Computed values

TiN(111) with 1 ML O on the next N sites, H on 1/3 of the O, and adsorbed Si2H6, coverage 1.08 per nm², intact | r²SCAN+rVV10 (remark: an idealized termination; some Bader basins are ill defined) | net Bader charge on the adsorbate 0.03 e
SO2 on β-Si3N4(0001) with surface coverages of 6.0 NH2/nm² and 6.0 NH/nm², coverage 0.67 per nm², intact | r²SCAN+rVV10 | net Bader charge on the adsorbate -0.26 e | vacuum level shift on adsorption 0.94 eV
CH2CH2CHCHCH ring adsorbed on Ru(0001) | rev-vdW-DF2 | net Bader charge on the adsorbate -0.31 e | work function change on adsorption (one adsorbate per 1.02 nm²) -0.88 eV | highest harmonic wavenumber of the adsorbate 3036 cm-1
surface-bound CH3C(CH2)NCHC on silicon-terminated CoSi2(111) | rev-vdW-DF2 | net Bader charge on the adsorbate -1.82 e | work function change on adsorption (one adsorbate per 1.12 nm²) -1.15 eV | highest harmonic wavenumber of the adsorbate 3060 cm-1
MoO2Cl2 on p(2×2)-O/Ir(111), 0.25 ML O in fcc hollows, coverage 0.98 per nm², intact | r²SCAN+rVV10 (remark: a bond of the surface opens) | net Bader charge on the adsorbate -0.06 e | work function change on adsorption 0.28 eV
Zr(NEtMe)4 adsorbed on Si(111), with one CH3 on each top Si atom, coverage 0.65 per nm², intact | r²SCAN+rVV10 | net Bader charge on the adsorbate 0.00 e | vacuum level shift on adsorption 0.00 eV
CHNH2 on the (111) surface of copper | rev-vdW-DF2 | net Bader charge on the adsorbate -0.04 e | work function change on adsorption (one adsorbate per 0.9 nm²) -1.15 eV | highest harmonic wavenumber of the adsorbate 3482 cm-1
EtCOOH adsorbed on bare α-MoO3(010), coverage 0.77 per nm², intact | r²SCAN+rVV10 | net Bader charge on the adsorbate 0.03 e | vacuum level shift on adsorption -0.45 eV
Mo(NH2)Cl2 adsorbed on the Mo/N-terminated (001) surface of β-Mo2N | rev-vdW-DF2 (remark: some starts fell apart, so it may be short-lived) | net Bader charge on the adsorbate -0.90 e | work function change on adsorption (one adsorbate per 1.08 nm²) 0.04 eV | highest harmonic wavenumber of the adsorbate 3408 cm-1
atomic H adsorbed on Mo(110) precovered with 11.6 C per nm², 1.12 nm² cell | rev-vdW-DF2 (remark: the surface itself rearranges; the layer has a lower arrangement that the search missed; the search may have missed a lower arrangement of the layer; may include a further rebuilding of the surface) | net Bader charge on the adsorbate -0.41 e | work function change on adsorption 0.03 eV | highest harmonic wavenumber of the adsorbate 1318 cm-1
HNO3 adsorbate on a hydroxylated α-Al2O3(0001) surface with a bridging OH coverage of 15.3 per nm², coverage 0.73 per nm², intact | r²SCAN+rVV10 | net Bader charge on the adsorbate -0.11 e | vacuum level shift on adsorption 0.96 eV
CHCHCHC on the (110) surface of tungsten | rev-vdW-DF2 | net Bader charge on the adsorbate -1.86 e | work function change on adsorption (one adsorbate per 1.14 nm²) -0.38 eV | highest harmonic wavenumber of the adsorbate 3033 cm-1
Rh(cod)Cp adsorbed on Rh(111) precovered with 3.8 NH per nm², 1.57 nm² cell, cod: 1,5-cyclooctadiene | rev-vdW-DF2 | net Bader charge on the adsorbate 0.01 e | work function change on adsorption -0.24 eV | highest harmonic wavenumber of the adsorbate 3155 cm-1
CH3C(C)NC* on Al/Co-terminated CoAl(110) | rev-vdW-DF2 (remark: the program warned about an electronic state) | net Bader charge on the adsorbate -1.68 e | work function change on adsorption (one adsorbate per 0.91 nm²) -0.19 eV | highest harmonic wavenumber of the adsorbate 3039 cm-1
HCOO on the (0001) surface of cobalt | rev-vdW-DF2 | net Bader charge on the adsorbate -0.64 e | work function change on adsorption (one adsorbate per 0.85 nm²) -0.32 eV | highest harmonic wavenumber of the adsorbate 2954 cm-1
SiH4 adsorbate on a tetragonal MoSi2(112) slab with Si termination and a pre-existing O adlayer of 12.1 atoms nm⁻², 1.24 nm² cell | rev-vdW-DF2 (remark: the surface itself rearranges; the layer has a lower arrangement that the search missed; may include a further rebuilding of the surface) | net Bader charge on the adsorbate 0.06 e | work function change on adsorption -0.63 eV | highest harmonic wavenumber of the adsorbate 2231 cm-1